{"compound": "Si(100)-(2×1):H (one H on each dimer atom) with 5.1 H per nm² replaced by Br", "system": "1.18 nm² supercell", "method": "r2SCAN+rVV10", "remark": "this method missed its lab check on level shifts", "shift of the vacuum level from the unmodified surface (against the potential deep in the slab) [eV]": 0.75}
{"compound": "ClF/hydroxylated α-Al2O3(0001), bridging OH density 15.3 nm⁻²", "system": "intact molecule, surface coverage 0.73 nm^-2", "method": "r2SCAN+rVV10", "remark": "not checked against measurements", "adsorption energy (negative if bound) [eV]": -0.97}
{"compound": "hydroxylated α-cristobalite SiO2(101) (single silanols, 4.9 OH/nm²)", "system": "C atom (in C2H6GaO3; bonded to 2 H, O and Ga) of the adsorbed product of the step O-GaMe2* + O3 → O-GaMe(CH2-OOOH)* (earlier: GaMe3 binds at O-H and loses Me as CH4), surface coverage 0.61 nm⁻²", "method": "r2SCAN ΔSCF on r2SCAN+rVV10 geometries", "remark": "not checked against measurements; the product may have lower forms", "core-level C 1s binding-energy shift (relative to C bonded to 3 H and Ga in gaseous GaMe3) [eV]": 1.16, "initial-state part of the C 1s shift (relative to C bonded to 3 H and Ga in gaseous GaMe3) [eV]": 1.96, "final-state (screening) part of the C 1s shift (relative to C bonded to 3 H and Ga in gaseous GaMe3) [eV]": -0.80}
{"compound": "Al3Hf", "space_group": "I4/mmm, no. 139", "system": "Cl substituting for Al, 2b sublattice of Al, Strukturbericht D0_22", "method": "r2SCAN + defect scattering theory", "remark": "not checked against measurements", "residual resistivity in the dilute limit (averaged over directions) [μΩ cm per at.%]": 19.8, "residual resistivity in the dilute limit (along a) [μΩ cm per at.%]": 14.5, "residual resistivity in the dilute limit (along c) [μΩ cm per at.%]": 30.3}
{"compound": "rutile TiO2", "space_group": "P42/mnm", "system": "vacancy of Ti, charge -3, spin 1/2, about C1 symmetry, nucleus: Ti with 6 O at 1.86 to 2.11 Å, 3.2 Å from the atom with the most spin", "method": "PBEsol on HSE06 geometries", "remark": "this charge is never the stable one", "isotropic ⁴⁷Ti hyperfine coupling a [MHz]": 0.99, "axial ⁴⁷Ti hyperfine coupling b (A∥ = a + 2b) [MHz]": -0.12, "quadrupole coupling eQVzz/h of ⁴⁷Ti [MHz]": -12.5, "net spin on the atom (in its Voronoi cell) [electrons]": -0.002}
{"compound": "Ru2Al3", "space_group": "I4/mmm", "system": "Al on Ru's site", "method": "r2SCAN + dilute-defect thermodynamics with r2SCAN vibrations", "remark": "not checked against measurements; uses lower magnetic states in which it wasn't relaxed", "log10 of the equilibrium concentration per lattice site at 400 °C (stoichiometric crystal)": -14.3, "log10 of the equilibrium concentration per lattice site at 400 °C (0.2 at.% excess Al)": -2.7, "log10 of the equilibrium concentration per lattice site at 400 °C (0.2 at.% excess Ru)": -25.9}
{"compound": "the reaction Si(CH3)(OC(CH3)(CHC(CH3)(O)))* → acac* + SiCH3* on Mo(110)", "system": "acac: acetylacetonate", "method": "RPBE//rev-vdW-DF2", "activation barrier from the adsorbed reactant [eV]": 0.01}
{"compound": "aqueous cleavage of the Si-Si bond of Si(OSiH3)(SiH3)2-SiH3 (a cluster model of silicon under its native oxide) by water", "system": "pure water, 3 explicit water molecules added, via the associative pathway", "method": "ωB97M-V/C-PCM//B3LYP-D4", "remark": "this method missed its lab check; in ωB97M-V/SMD it lies below a neighboring minimum, so is no barrier from that side", "Gibbs energy of the third transition state relative to the separated reactants (3 H transfers, 25 °C) [kJ/mol]": 113.2}
{"compound": "RhAl(001)/BaTiO3(001)/RhAl(001) capacitor (P4mm film, Rh-terminated electrodes) under short-circuit boundary conditions", "system": "16 cation planes thick, ending in TiO2 below and BaO above, CsCl-type RhAl strained to fit the film, abrupt single-domain model, polarized toward the top interface", "method": "HSE06 band edges on the r2SCAN+rVV10 line-up", "remark": "this method missed its lab check; the electrode is strained by up to 5.7%", "electron barrier (interface that the polarization points away from) [eV]": 0.71, "electron barrier (interface that the polarization points toward) [eV]": 0.86, "hole barrier (interface that the polarization points away from) [eV]": 2.63, "hole barrier (interface that the polarization points toward) [eV]": 2.48}
{"compound": "tetragonal Ti2CN", "space_group": "I41/amd, no. 141", "system": "vacancy-assisted Cu migration, ordered alloy, substitutional on the Ti site, paired with a Ti vacancy", "method": "r²SCAN", "remark": "not checked against measurements; activation energies built on it missed their lab check", "migration barrier (in all three dimensions) [eV]": 3.38, "top of the highest hop in which the guest moves (above the lowest guest-vacancy pair) [eV]": 0.77}
{"compound": "single H2O inserted into amorphous In-Ga-Zn oxide (5:1:3 cation ratio) as an intact molecule or an OH pair", "system": "at a site beside a void where it rests at charge 0 as two hydroxyls, with O bonded to Zn at 2.03 Å, In at 2.22 Å, In at 2.31 Å, and O bonded to In at 2.13 Å, In at 2.16 Å, In at 2.43 Å, Fermi level at the conduction band minimum, against water vapour", "method": "HSE", "remark": "a learned potential made the glass; not checked against measurements, and a related check on crystals missed; without dispersion; one site in one model", "formation energy (charge 0) [eV]": -1.29}
{"compound": "Ru(10-11) with adsorbed cyclo-C(CH2CH3)CH(O)CHCHCHCH", "method": "optB88-vdW//rev-vdW-DF2", "remark": "the same calculation in rev-vdW-DF2 missed its lab check", "formation energy (against CH4(g), H2O(g) and H2(g)) [eV]": 5.31}
{"compound": "CHNH2(a) → CNH2(a) + H(a) on the Si-terminated (10-12) face of TaSi2", "method": "r2SCAN+rVV10//rev-vdW-DF2", "remark": "not checked against measurements; the surface itself rearranges", "reaction energy (each species adsorbed separately) [eV]": -0.03}
{"compound": "CNH2_ads → NH2_ads + C_ads step on Si-terminated TiSi2(111) with the C54 structure", "method": "harmonic transition-state theory on optB88-vdW//rev-vdW-DF2", "remark": "the same calculation in rev-vdW-DF2 missed its lab check on barriers", "log10 of the forward rate constant in s⁻¹ (200 °C)": 8.6, "log10 of the forward rate constant in s⁻¹ (300 °C)": 9.4, "log10 of the forward rate constant in s⁻¹ (400 °C)": 10.0}
{"compound": "O-deficient site (V_O) with 2 F added, close to the a-HfO2/a-In2O3 interface", "system": "0.0 Å into the a-HfO2 from interface 1", "method": "HISS", "remark": "one site in one model; shallow levels aren't counted; includes a wider rearrangement of the stack", "stable charge across the gap of amorphous In2O3 [e]": 0.00}
{"compound": "amorphous In2O3", "system": "O atom (bonded to 4 In; 3.48 Å from the defect) at interstitial H (charge +1; as a hydroxyl; nearest metals In at 2.5 Å, In at 2.6 Å, In at 2.7 Å, In at 2.7 Å and In at 2.7 Å)", "method": "HSE06 on r2SCAN geometries", "remark": "such values missed their lab check; a learned potential made the glass", "quadrupole coupling C_Q of ¹⁷O [MHz]": -2.52}